(10-10)-oriented Al3Co2RhHf3 surface (P-62m, #189), 17.8-Å-thick slab; r2SCAN+rVV10; surface energy σ 2.62 J/m²
Ag2Ba (P6/mmm, #191); DFT-HSE06; computed band gap 0.00 eV
ilmenite SnCdO3, Bi on the Sn site, 1 out of 8; M06-SX; computed largest energy gap near the Fermi level 1.363 eV; computed E_gap (HOMO-LUMO) 0.451 eV; total spin magnetic moment of the cell 1 Bohr magnetons; largest local spin magnetic moment μ_spin 0.184 Bohr magnetons [experimental value: undoped SnCdO3 (ilmenite, R-3): band gap 3.07 eV]
NbZr3C4 (Cmmm, #65), neutral H interstitial, supercell size: 32 atoms; r2SCAN+SOC; DOS near EF (about ±0.4 eV) 0.235 states/eV per atom
Sn2YMg (I4/mmm, #139), neutral Sn interstitial, 36 atoms per supercell, pure elements as reference; SevenNet-0 (machine-learned potential) (remark: doubtful: it relaxed to a cell whose proportions differ from the given one's by over 8%); formation energy 1.19 eV
rock-salt SrO (Fm-3m), Ag substituting for Sr, 1 in 16; DFT-r2SCAN; length of lattice vector a 5.144 Å; average distance from the dopant site to its 6 nearest neighbors 2.594 Å; volume change per atom -1.461 %
Al3Ni2Mn, thin (110)-oriented layer, ≈8-Å-thick layer; DFT-PBEsol; DOS near EF (about ±0.2 eV) 0.474 states/eV per atom; spin polarisation near the Fermi level -5.50 %; largest local spin magnetic moment μ_spin 3.021 Bohr magnetons
(100)-oriented beta-MoB surface, 4.7-Å-thick slab; DFT-PBEsol; surface energy σ 4.08 J/m²
UIr2Ge2 (P4/nmm); DFT-r2SCAN (remark: not the ground state); DOS near EF (about ±0.2 eV) 0.818 states/eV per atom; spin polarisation near the Fermi level 53.65 %; largest local spin magnetic moment μ_spin 2.330 Bohr magnetons
(110)-oriented Zn4AgSr5 surface (P4/mmm, #123), 10.7-Å-thick slab; N12; computed band gap 0.00 eV
Cu4Zn2SnGeSe8 (Amm2); DFT-PBEsol; mixing enthalpy with respect to I-42m Cu2ZnSnSe4 and I-42m Cu2ZnGeSe4 3.139 meV per atom
Ti4O5 (I4/m), W substituting for Ti, 1 in 16; DFT-HSE06; DOS near EF (about ±0.4 eV) 0.205 states/eV per atom